{"compound": "MgAl2GeN4", "space_group": "Pmn2_1, No. 31", "method": "r2SCAN", "V/N [Å3/atom]": 11.0}
{"compound": "Ga2Al3SI9", "space_group": "P-1", "method": "r2SCAN", "enthalpy of formation [eV/atom]": -0.70}